First-principles data

crystal  symmetry  system  functional  remark  result
MgMoF5  C2/c  neutral F vacancy (site 1 of 3), 28-atom cell  HSE  not the ground state  max. atomic spin moment m$_{s}$ 2.621 μB
Au$_{6}$CrPd$_{5}$  Immm  (0 0 1) slab, 6.0 Å film  GGA-PBEsol  not the ground state  surface energy γ 1.5 J m⁻²
rhombohedral LaAlO3  R-3c  Br substituting for O, 1 in 24  MACE-MPA-0 (machine-learned potential)  -  substitutional energy 6.7 eV
HfTiNiSi2  I-4m2  (100) surface, 9.5 Å film  optB86b-vdW  doubtful: it includes the strain energy of another functional's geometry  surface energy γ 1.9 J m⁻²